DFT results

compound, space group, case, method, remark, result
Ti4Co3, P63/m, -, r2SCAN meta-GGA, -, unit-cell edge length a 7.236 Å; unit cell dimension c 4.194 Å; theoretical density 6.432 g cm⁻³; mean nearest-neighbour (NN) spacing 2.366 Å; minimum interatomic distance 2.328 Å
SrScP, P4/nmm, "B substituting for P, 1 in 8", r2SCAN meta-GGA, -, unit-cell edge length a 4.211 Å; unit cell dimension c 9.708 Å; mean dopant-site bond length (CN = 4) 2.366 Å; ΔV_atom/V_atom 0.455 %
MnFe5CoNi5, P4mm, "Cu_Ni defect (site 2 of 5), doped with 10% copper", GGA-PBEsol, -, unit-cell edge length a 2.456 Å; unit cell dimension c 21.24 Å; mean dopant-site bond length (CN = 12) 2.498 Å; ΔV_atom/V_atom 0.591 %
HfRh2Ga, I4/mmm, "Ru_Rh defect, site fraction 1/16", r2SCAN meta-GGA, -, unit-cell edge length a 4.235 Å; unit cell dimension c 6.812 Å; mean dopant-site bond length (CN = 12) 2.810 Å; ΔV_atom/V_atom -0.057 %
CaTl2HgF6, P1, -, HSE06 hybrid DFT, -, unit-cell edge length a 6.358 Å; length of lattice vector b 6.331 Å; unit cell dimension c 6.344 Å
TiPt6In, P4/mmm, -, r2SCAN meta-GGA, -, unit-cell edge length a 3.969 Å; unit cell dimension c 7.946 Å
ZrPdSi, Pnma, "Cu substituting for Pd, 12.5% Cu", r2SCAN meta-GGA, -, unit-cell edge length a 6.619 Å; length of lattice vector b 3.899 Å; unit cell dimension c 7.588 Å; mean dopant-site bond length (CN = 12) 2.821 Å; ΔV_atom/V_atom -0.576 %
TaV5Rh2, P-4m2, -, GGA-PBEsol, -, unit-cell edge length a 4.771 Å; unit cell dimension c 4.842 Å
W2Ru3Co3, P-6m2, "Mo_W defect (site 2 of 2), site fraction 1/6", r2SCAN meta-GGA, -, unit-cell edge length a 5.311 Å; unit cell dimension c 4.186 Å; mean dopant-site bond length (CN = 12) 2.639 Å; ΔV_atom/V_atom -0.089 %
Sc2CF2, P-3m1, "Si substituting for C, 12.5% Si", HSE06+D3, -, unit-cell edge length a 3.339 Å; unit cell dimension c 6.604 Å; mean dopant-site bond length (CN = 6) 2.484 Å; ΔV_atom/V_atom 1.147 %
ytterbium(II) bromide, Pbca, "Cl_Br defect (4-fold site), site fraction 1/16", HSE06 hybrid DFT, doubtful: two programs disagree under PBEsol, unit-cell edge length a 7.132 Å; length of lattice vector b 13.97 Å; unit cell dimension c 7.363 Å; mean dopant-site bond length (CN = 4) 2.987 Å
PbCl2-type calcium fluoride, -, "Ce_Ca defect, site fraction 1/8", GGA-PBEsol, -, unit-cell edge length a 5.993 Å; length of lattice vector b 3.598 Å; unit cell dimension c 7.047 Å; mean dopant-site bond length (CN = 7) 2.462 Å; ΔV_atom/V_atom 3.836 %
Zr2Pt9Sn, P4/mmm, "Ni_Pt defect (site 2 of 4), site fraction 1/18", r2SCAN meta-GGA, -, unit-cell edge length a 4.005 Å; unit cell dimension c 12.07 Å; mean dopant-site bond length (CN = 12) 2.806 Å; ΔV_atom/V_atom -1.016 %
Ga5AlN5As, Cm, "C_N defect (site 3 of 5), site fraction 1/15", r2SCAN meta-GGA, -, unit-cell edge length a 12.30 Å; length of lattice vector b 3.251 Å; unit cell dimension c 7.977 Å; mean dopant-site bond length (CN = 4) 1.947 Å; ΔV_atom/V_atom 0.007 %
InGa3AsSb3, Pm, "Te substituting for Sb (site 2 of 3), 1 in 12", r2SCAN meta-GGA, -, unit-cell edge length a 7.100 Å; length of lattice vector b 4.345 Å; unit cell dimension c 7.529 Å; mean dopant-site bond length (CN = 4) 2.797 Å; ΔV_atom/V_atom 0.806 %
Y5Rh2Au, Fmmm, -, r2SCAN meta-GGA, -, unit-cell edge length a 10.70 Å; length of lattice vector b 10.70 Å; unit cell dimension c 13.60 Å
rock-salt InAs, Fm-3m, "Sb substituting for In, 1 in 27", r2SCAN meta-GGA, -, unit-cell edge length a 5.689 Å; mean dopant-site bond length (CN = 6) 2.839 Å; ΔV_atom/V_atom 0.213 %
SnHgS2, P-3m1, "Ge_Sn defect, site fraction 1/9", r2SCAN meta-GGA, -, unit-cell edge length a 3.632 Å; unit cell dimension c 9.206 Å; mean dopant-site bond length (CN = 6) 2.451 Å; ΔV_atom/V_atom -1.559 %
indium vanadate, -, "(001) thin film, film thickness ~7 Å", GGA-PBEsol, -, unit-cell edge length a 4.739 Å; length of lattice vector b 5.631 Å; mean nearest-neighbour (NN) spacing 1.821 Å; z_max − z_min of the atomic positions 6.620 Å
Ti3Sb, Pm-3m, -, r2SCAN meta-GGA, -, unit-cell edge length a 4.145 Å; theoretical density 6.188 g cm⁻³; mean nearest-neighbour (NN) spacing 2.931 Å; minimum interatomic distance 2.931 Å
RhAg2In, P4/mmm, -, r2SCAN meta-GGA, -, unit-cell edge length a 3.937 Å; unit cell dimension c 4.375 Å
MgRuIn2, Cmcm, -, r2SCAN meta-GGA, -, unit-cell edge length a 3.445 Å; length of lattice vector b 10.49 Å; unit cell dimension c 8.679 Å
strontium aluminum niobate, Fm-3m, "Sb_Nb defect, site fraction 1/4", r2SCAN meta-GGA, -, unit-cell edge length a 7.786 Å; mean dopant-site bond length (CN = 6) 1.972 Å; ΔV_atom/V_atom -0.126 %
AgCuGa, P-6m2, "Ge_Ga defect, site fraction 1/12", r2SCAN meta-GGA, -, unit-cell edge length a 4.272 Å; unit cell dimension c 2.836 Å; mean dopant-site bond length (CN = 11) 2.758 Å; ΔV_atom/V_atom 0.655 %